DFT results

crystal & space group & method & remark & E_f [eV per atom] & experimental value \\
\hline
rhombohedral CuMn2SnO6 & R3 & mBEEF & doubtful: it includes the strain energy of another functional's geometry & -1.63 & - \\
VMoSi2 & Pmm2 & DFT (LDA) & doubtful: it includes the strain energy of another functional's geometry & -0.33 & - \\
GaAl2N2P & Cm & DFT (r2SCAN) & - & -0.90 & - \\
monoclinic Pb2CdSeSTe & Cm & DFT-PBEsol & - & -0.45 & - \\
rhombohedral Hf2Mn3Ga & R-3m & DFT (r2SCAN) & - & -0.12 & - \\
Zr2InC & R-3m & RPA@r²SCAN & - & -0.79 & - \\
tetragonal CsNaLi2Se2 & P4mm & mBEEF & - & -1.30 & - \\
tetragonal SrAu2ZnGa & I-4m2 & DFT (r2SCAN) & - & -0.60 & - \\
hexagonal Cu3Zn & P-6m2 & rMS-RPBEl & - & -0.02 & Cu3Zn (phase not stated): formation enthalpy -30.1 kJ/mol, or -0.0781 eV/atom (298 K) \\
trigonal ordered Hf0.5Zr0.5O & P321 & optB88-vdW & - & -2.93 & - \\
hexagonal SrPdGa & P-6m2 & DFT-PBEsol & - & -0.63 & - \\
triclinic NbSe2IBr & P-1 & r²SCAN+D3(BJ) & - & -0.91 & - \\